Simulation summary

Formula	Case	Functional	Remark	Result
Si(100)-2×1 with both atoms of every dimer capped by a single H	reaction Si-H* + Ti(NMe2)4 → Si-Ti(NMe2)3* + HNMe2 (ligand exchange on a hydrogen-ended surface), 1.18 nm² surface cell	transition-state theory on r2SCAN+rVV10	not checked against measurements; a lower path may exist	log10 of the rate constant of crossing the barrier in s⁻¹ (from the adsorbed state, 100 °C) 5.1; log10 of the rate constant of crossing the barrier in s⁻¹ (from the adsorbed state, 200 °C) 6.8; log10 of the rate constant of crossing the barrier in s⁻¹ (from the adsorbed state, 300 °C) 7.8; log10 of the rate constant of crossing the barrier in s⁻¹ (from the adsorbed state, 400 °C) 8.6
hydroxylated α-cristobalite SiO2(101) with 4.9 single silanols per nm²	reaction O-SiMe2(NMe2)* + H2O → O-SiMe(NMe2)(OH)* + CH4 (co-reactant's ligand exchange; following O-H* + SiMe2(NMe2)2 → O-SiMe2(NMe2)* + HNMe2; the grafted Si is bonded to one O of the surface), 1.63 nm² surface cell	transition-state theory on ωB97M-V//r2SCAN+rVV10 with a CCSD(T) cluster correction	r2SCAN+rVV10 missed its lab check on barriers; a higher saddle may lie on the way	log10 of the rate constant of crossing the barrier in s⁻¹ (from the adsorbed state, 300 °C) -9.2; log10 of the rate constant of crossing the barrier in s⁻¹ (from the adsorbed state, 400 °C) -6.0